First-principles data

Al3 Ni5 (P3m1, #156), in the ferromagnetic phase by DFT (LDA) → magnetic moment per atom 0.14 Bohr magnetons per atom
O4 Te3 U4 (I4/mmm, #139), uniaxial [001] strain of +4.5% by optPBE-vdW → magnetic moment per atom 0.91 Bohr magnetons per atom
Ca1 La2 O6 Rh1 (R3̄, #148), -1.5% (0001) biaxial strain by DFT-PBEsol → magnetic moment per atom 0.10 Bohr magnetons per atom
Ge2 Li4 Mn1 Ni1 S8 (Amm2, #38) by DFT-PBEsol → magnetic moment per atom 0.43 Bohr magnetons per atom
Mo3Co3Pt2 (Pmm2) by AM05+SOC → magnetic moment per atom 0.55 Bohr magnetons per atom
Fe1 Lu1 N1 O1 (P4/mmm, #123), ↑↓↑↓ spin order by DFT-r2SCAN → magnetic moment per atom 0.00 Bohr magnetons per atom
Cu3Au-type PuPd₃ by LDA (VWN) (remark: not the ground state) → magnetic moment per atom 0.00 Bohr magnetons per atom
IrRh2Fe3Pt2 (Fmmm) by DFT (LDA) → magnetic moment per atom 1.24 Bohr magnetons per atom